Computed values

formula	symmetry	system	method	remark	result
Te-doped 2H-MoSe$_2$ (P63/mmc, 6.25% of Se sites substituted, 2.0×10²¹ cm⁻³)	-	layered crystal in bulk form, neutral dopant superlattice, r2SCAN+rVV10 cell parameters of the undoped host, SOC excluded	TASK on r2SCAN+rVV10 geometries	not checked against measurements	shift of the valence band edge on doping (aligned at the host's cores) 0.027 eV; spectral weight kept by the valence band edge 98 %; share of the valence band edge on Te 1.2 %; shift of the conduction band edge on doping (aligned at the host's cores) -0.034 eV; spectral weight kept by the conduction band edge 97 %; share of the conduction band edge on Te 4.1 %
Si$_3$H$_8$(ads) → SiH$_3$SiHSiH$_3$(ads) + H(ads) on Si-terminated NiSi$_2$(111), PF$_3$-precovered at 1.7 nm⁻²	-	surface cell area 1.15 nm²	RPBE//rev-vdW-DF2	not checked against measurements; an adsorbed state may be short-lived	reaction energy (each species adsorbed separately) -0.83 eV
GeSe with an amorphous structure	-	reaction Ge-Ge + HF → Ge-F + H-Ge of one molecule with one Ge-Ge bond, at a 2.53 Å bond chosen as representative, where the Ge under attack is bound to 2 Se and 2 Ge and the departing Ge to 2 Se and 2 Ge, the latter's back bonds at 95°, 108° and 139° to the bond	r2SCAN on r2SCAN+rVV10 geometries	barely checked against measurements; a learned potential made the glass; probably about 0.2 eV too low, to judge by coupled cluster on molecules	transition-state energy (relative to the free gas and the empty glass) 1.75 eV; activation barrier (from the molecule's lowest state beside the bond) 1.87 eV
initially bare Ge(100), with buckled dimers (p(2×2)), then modified (added O: 1.6 per nm²)	-	recoil ejection of O from the surface, kick along the outward normal to the O atom, which has 2 O-Ge bonds to the surface and lies 0.10 Å below the highest atom, 1.28 nm² cell at 0 K	r2SCAN molecular dynamics	this method missed its lab check on differences between elements' cohesive energies; from the kinematics of one elastic head-on hit from behind, so not a sputtering threshold	minimum He ion energy to give the threshold recoil 10.9 eV; minimum Ne ion energy to give the threshold recoil 7.06 eV; minimum Ar ion energy to give the threshold recoil 8.52 eV; minimum Kr ion energy to give the threshold recoil 12.9 eV; minimum Xe ion energy to give the threshold recoil 18.0 eV; minimum electron energy to give the threshold recoil 48.5 keV
F_O defect in a-In-Zn-O (In/Zn = 1/2)	-	charge +1, F as fluoride, bonded to Zn (2.03 Å), Zn (2.03 Å), In (2.12 Å)	DFT-r2SCAN	a learned potential made the glass	highest harmonic wavenumber of the defect's atoms, with the host held 424 cm-1; Bader charge of that F -0.78 e
Au monomer on Ru(10$\bar{1}$0)	-	-	DFT-PBEsol	the same calculation in r2SCAN+rVV10 missed its lab check on metal adatoms	adsorption energy from the free atom (negative if bound) -3.989 eV
monoclinic HfO$_2$(001) film on an amorphous SiO$_2$ substrate	-	O atom (bonded to 2 Si at 1.67 to 1.71 Å and 1 Hf at 2.79 Å; 5.0 Å from the defect's centre; 1.1 Å into the amorphous SiO2 from the interface) at an O vacancy (charge +2; 2.5 Å into the monoclinic HfO2 from the interface) in a stack	PBEsol ΔSCF on HSE06 geometries	atoms' shifts narrowly missed their lab check; one small model of the interface	core-level O 1s binding-energy shift (relative to the same atom without the defect) 0.83 eV; initial-state part of the O 1s shift (relative to the same atom without the defect) 1.03 eV; final-state (screening) part of the O 1s shift (relative to the same atom without the defect) -0.20 eV
GaN (gallium(III) nitride)	-	Cd–vacancy defect pair (Cd$_\text{Ga}$–Vac$_\text{Ga}$), net magnetization 1 μB (q = +1), 0 μB (q = 0)	HISS	the same atoms are lower as another defect; from an extrapolated curve; such barriers missed their lab check, and real ones can be far lower	classical capture barrier from the configuration-coordinate curves (hole capture at charge 0) 0.24 eV
an O vacancy with added N near the interface of Al2O3 on 4H-SiC(0001)	-	0.8 Å into the amorphous Al2O3 from interface 1, the Si face, (0001), of 4H-SiC against Al2O3	DFT-r2SCAN	one site in one model; not checked against measurements	binding energy (positive if bound) relative to a free N atom (charge +1 before and after) 4.11 eV
β-Si3N4(0001) with 6.0 NH2 and 6.0 NH per nm²	-	band of the rock of CH3 bonded to N (mixed with the antisymmetric N-C stretch of CH3 bonded to N; the 4th highest in wavenumber of 4 such; one mode per cell) at the reacting site after the step N-H* + SiMe2(NMe2)2 → N-SiMe2(NMe2)* + HNMe2, 1.5 nm² cell	r2SCAN+rVV10	not checked against measurements; the product may have lower forms	infrared intensity (per cell, field normal to the surface) 0.3 km/mol
non-crystalline In–Ga–Zn oxide with [In]:[Ga]:[Zn] = 1:4:1	-	O atom (neighbours Ga at 1.80 Å (which has 4 O), Ga at 1.86 Å (4 O), In at 2.50 Å (6 O)), non-defective cell, melt-quench realization 1, spectrum broadened by 1 eV, photon energies calibrated using the experimental ZnO peak	r2SCAN with half a core hole	not checked against measurements; a learned potential made the glass	peak cross-section of the O K-edge absorption (1st of 3 peaks) 0.92 Mb; peak cross-section of the O K-edge absorption (2nd of 3 peaks) 1.30 Mb; peak cross-section of the O K-edge absorption (3rd of 3 peaks) 0.39 Mb
reaction SiH2SiH2* → 2 SiH2* on Ni-terminated δ-Ni2Si(100) (axes b < a < c) precovered with 13.4 Si per nm²	-	surface cell area 1.05 nm²	harmonic transition-state theory on r2SCAN+rVV10//rev-vdW-DF2	the same calculation in rev-vdW-DF2 missed its lab check on clean surfaces' barriers; the surface itself rearranges; the barrier may be too high, as the path starts above the reactants' lowest state; the saddle has no imaginary mode on a rigid slab	log10 of the forward rate constant in s⁻¹ (200 °C) 1.5; log10 of the forward rate constant in s⁻¹ (300 °C) 3.4; log10 of the forward rate constant in s⁻¹ (400 °C) 4.7
hydroxylated bixbyite Y2O3(111), with 3.1 bridging OH per nm²	-	band of the skeletal bend at Mo bonded to Cl and three O (mixed with the skeletal bend at Y bonded to six O; Y-O stretch of O bonded to Mo and Y; 2 modes per cell) at the reacting site after the step O-H* + MoO2Cl2 → O-MoO2Cl* + HCl, 1.9 nm² cell	r2SCAN+rVV10	such values missed their lab check in r2SCAN+rVV10; the product may have lower forms	harmonic wavenumber (intensity-weighted mean) 331 cm-1; harmonic wavenumber with D in place of H 330 cm-1
reaction Mo((CH3)3CN)2(N(CH3)2)2* → Mo(CH3C(CH2)(CH3)N)((CH3)3CN)(N(CH3)2)2* + H* on Mo(321) precovered with 1.8 (CH3)3CN per nm²	-	surface cell area 1.67 nm²	r2SCAN+rVV10//rev-vdW-DF2	the same calculation in rev-vdW-DF2 missed its lab check on clean surfaces' barriers; it may split as it lands	activation barrier from the adsorbed reactant 0.36 eV
the gas-phase protolysis SiCl(CH3)(OCH3)2 + CH3OH → SiCl(OCH3)3 + CH4	-	-	PBE0-D3(BJ)//ωB97X-D3(BJ)	the same calculation in ωB97M-V missed its lab check on activation energies	activation enthalpy at 298 K (from separated reactants, singlet path) 148.4 kJ/mol
(La, Al) co-substituted perovskite BaTiO$_3$ (6 La on Ba sites and 6 Al on Ti sites per 8 formula units)	-	one quasi-random cell, stress-free, space group Ama2	DFT (LDA)	not checked against measurements	calculated band gap 2.67 eV
A-lanthanum(III) oxide	-	Cu incorporated on the La sublattice (Cu$_\text{La}$), charge -1, spin 1/2, about Cs symmetry, nucleus: O with 1 Cu at 2.05 Å and 3 La at 2.35 to 2.38 Å, 2.05 Å from the atom with the most spin	DFT-HSE06	-	principal ¹⁷O hyperfine value (smallest in size) -28.0 MHz; principal ¹⁷O hyperfine value (middle in size) -28.1 MHz; principal ¹⁷O hyperfine value (largest in size) -72.2 MHz; core-polarization part of the isotropic ¹⁷O hyperfine coupling 11.9 MHz
non-crystalline In–Ga–Zn oxide with [In]:[Ga]:[Zn] = 1:3:2	-	O atom (neighbours Ga at 1.83 Å (which has 4 O), Zn at 1.95 Å (4 O), Zn at 1.95 Å (4 O)), non-defective cell, melt-quench realization 5, spectrum broadened by 1 eV, photon energies calibrated using the experimental ZnO peak	LAK with a full core hole on r2SCAN geometries	such values missed their lab check; a learned potential made the glass	onset of the O K-edge absorption (where the cross-section reaches 0.25 Mb) 532.00 eV; centroid of the O K-edge absorption (over 528 to 548 eV) 538.67 eV; peak energy of the O K-edge absorption (1st of 3 peaks) 534.3 eV; peak energy of the O K-edge absorption (2nd of 3 peaks) 537.5 eV; peak energy of the O K-edge absorption (3rd of 3 peaks) 544.4 eV
substitutional C on an O site with added H near the amorphous SiO$_2$/amorphous InGaZnO$_4$ interface	-	z = 2.5 Å into amorphous InGaZnO$_4$, with z = 0 at interface 2	TASK	one site in one model; shallow levels aren't counted; the passivant doesn't stay bonded at the defect; includes a wider rearrangement of the stack	stable charge with the Fermi level at the VBM of amorphous InGaZnO4 7 e; stable charge with the Fermi level at the CBM of amorphous InGaZnO4 -1 e
amorphous gallium-zinc oxide (1:2 Ga:Zn)	-	O atom (bonded to 1 Ga and 3 Zn at 1.85 to 2.23 Å), quenched, defect-free, sample ID 4	r2SCAN with semicore states	such values missed their lab check; a learned potential made the glass	quadrupole coupling C_Q of ¹⁷O -1.95 MHz
in-layer Cu interstitial defect in free-standing ML 1T-PtSe$_2$	-	-	DFT-HSE06	the same atoms are lower as another defect; a hybrid suits the metal reservoir poorly; not checked against measurements	formation energy when neutral (from fcc Cu) 2.13 eV
tetragonal (P42/nmc) HfO2 with Sc on 6.25% of the cation sites and P on 6.25% of the cation sites	-	stress-free, one quasi-random Hf28Sc2P2O64 cell	r2SCAN+rVV10	the tetragonal cell is distorted, and is tetragonal only on average	mean Bader charge of Sc 2.14 e; mean Bader charge of Hf 2.74 e; mean Bader charge of P 3.87 e; mean Bader charge of O -1.38 e
ordered Hf$_{0.5}$Zr$_{0.5}$O$_2$	No. 7	Ga–W defect pair (Ga$_\text{Hf}$–W$_\text{Hf}$), polar orthorhombic phase, Hf and Zr in alternate (001) planes, charge -1, spin 1, about C1 symmetry, nucleus: O with 1 Ga at 2.07 Å, 1 W at 2.17 Å and 2 Zr at 2.17 to 2.31 Å, 2.17 Å from the atom with the most spin	r2SCAN on HSE06 geometries	in a test radical the isotropic part was over 25% off the all-electron value	isotropic ¹⁷O hyperfine coupling a -4.21 MHz; axial ¹⁷O hyperfine coupling b (A∥ = a + 2b) -2.27 MHz
amorphous indium-zinc oxide (5:1 In:Zn)	-	In atom (bonded to 6 O at 2.13 to 2.29 Å), quenched, defect-free, sample ID 5	LAK on r2SCAN geometries	such values missed their lab check, which had only other elements; a learned potential made the glass	quadrupole coupling C_Q of ¹¹⁵In 125 MHz
hydrogen interstitial defect in amorphous In-W-Zn oxide of metal composition In:W:Zn = 3:1:2	-	site-averaged value	HSE06 (relaxed in HSE06)	a learned potential made the glass; not checked against measurements; the RPA puts such levels lower in energy; single trapped electrons weren't searched, and may be lower in hybrids	transition level below conduction band (+1/-1) -0.01 eV; transition level below conduction band (+1/-1, after any downhill hop at each charge) 0.00 eV; transition level below conduction band (+1/-1, counting only the hydride at -1) -0.32 eV
Ir$_{60}$Ta$_{15}$N$_{25}$ as a non-crystalline solid	-	generated by melt quenching	DFT-PBEsol	its elements have begun to separate, so it may depend on the cell's size; a learned potential made the glass	typical distance from Ta to the nearest Ta 3.22 Å; typical distance from Ta to the nearest N 2.02 Å; typical distance from Ta to the nearest Ir 2.67 Å; typical distance from N to the nearest N 2.65 Å; typical distance from N to the nearest Ir 2.01 Å; typical distance from Ir to the nearest Ir 2.58 Å
non-crystalline In–Ga–Zn oxide with [In]:[Ga]:[Zn] = 10:1:1	-	In atom (neighbours O at 2.12, 2.17, 2.18, 2.21 and 2.39 Å; H at 1.82 Å; nearest metal Ga at 3.15 Å; 1.82 Å from the defect) at an O vacancy with one H 2.6 Å away (charge -1; as H on metal; the missing O was bonded to 3 In; the metals nearest to the vacant site are In at 1.9 Å, In at 2.2 Å, In at 2.3 Å, In at 2.9 Å and Zn at 3.2 Å)	DFT-r2SCAN	such values missed their lab check, which had only other elements; a learned potential made the glass; it may ionize in a larger cell; metals trap two of the electrons, and in HSE06 such forms are almost never as stable as charge +1	quadrupole coupling C_Q of ¹¹⁵In -174 MHz; field-gradient asymmetry η 0.86
non-crystalline In–Ga–Zn oxide with [In]:[Ga]:[Zn] = 4:1:1	-	metal with a share of the trapped electrons at interstitial H (charge -1; with two electrons trapped on metals)	HSE06 on r2SCAN geometries	such values missed their lab check, which had only other elements; a learned potential made the glass; some sites may ionize in a larger cell; some sites aren't minima in HSE06; most sites include a lasting rearrangement of the glass; most sites are probably less stable than at charge +1	size of the quadrupole coupling C_Q of ¹¹⁵In (mean over 46 sites where that is In) 276 MHz; size of the quadrupole coupling C_Q of ¹¹⁵In (lowest of 46 sites where that is In) 72 MHz; size of the quadrupole coupling C_Q of ¹¹⁵In (highest of 46 sites where that is In) 467 MHz; scatter (1σ) of the size of the quadrupole coupling C_Q of ¹¹⁵In (over 46 sites where that is In) 83 MHz; size of the quadrupole coupling C_Q of ¹¹⁵In (mean over the 13 sites where it's bonded to 3 O) 323 MHz; size of the quadrupole coupling C_Q of ¹¹⁵In (mean over the 23 sites where it's bonded to 4 O) 266 MHz
gas-phase reaction In(CH$_3$)$_2$F + HF → In(CH$_3$)F$_2$ + CH$_4$	-	-	transition-state theory with Eckart tunneling on PBE0-D3(BJ)//ωB97X-D3(BJ)	the same calculation in ωB97M-V missed its lab check on rates	log10 of the rate constant in cm³ molecule⁻¹ s⁻¹ (100 °C, high-pressure limit) -16.5; log10 of the rate constant in cm³ molecule⁻¹ s⁻¹ (200 °C, high-pressure limit) -15.7; log10 of the rate constant in cm³ molecule⁻¹ s⁻¹ (300 °C, high-pressure limit) -15.2; log10 of the rate constant in cm³ molecule⁻¹ s⁻¹ (400 °C, high-pressure limit) -14.8
the aqueous cleavage of the Mo-O bond of MoO2(OH)-OMoO2OH (a cluster model of MoO3) by HF	-	2 further explicit waters, etchant at 1 mol/L, a path on which the metal first binds the new group	PBE0-D3(BJ)/SMD//B3LYP-D4	this method missed its lab check; includes the metal's uptake of water; the metal may hold too few waters; forms with a further bridge, which can be much lower, were left out	Gibbs energy of the reactant complex relative to the separated reactants (25 °C) 20.4 kJ/mol; Gibbs energy of the first transition state relative to the separated reactants (Mo-F forms and H transfer, 25 °C) 31.3 kJ/mol; Gibbs energy of the intermediate relative to the separated reactants (with the bond whole and a new group other than water on the metal, 25 °C) -11.3 kJ/mol; Gibbs energy of the second transition state relative to the separated reactants (Mo-O breaks and H transfer, 25 °C) 34.6 kJ/mol; Gibbs energy of the product complex relative to the separated reactants (25 °C) 15.6 kJ/mol
3C-SiC(001)-2×1:H	-	reaction Cl(g) + H* → HCl(g) (abstraction by a radical) at a surface Si atom, 1.52 nm² surface cell	HSE06-D3(BJ)//r2SCAN+rVV10	r2SCAN+rVV10 missed its lab check on barriers; no saddle was found; the barrier from the intact adsorbed state is unknown; the path is probably at a poor site	overall barrier (largest rise from any state to a later one, desorption included) 0.29 eV
cubic In$_2$O$_3$ (space group Ia-3) in which I replaces 2.08% of the O atoms (9.5×10²⁰ cm⁻³)	-	periodic neutral impurities, r2SCAN lattice of the undoped host, spin-orbit coupling neglected	DFT-r2SCAN	not checked against measurements	shift of the valence band edge on doping (aligned at the host's cores) -0.043 eV; spectral weight kept by the valence band edge 91 %; share of the valence band edge on I 1.8 %; shift of the conduction band edge on doping (aligned at the host's cores) 0.020 eV; spectral weight kept by the conduction band edge 95 %; share of the conduction band edge on I 1.3 %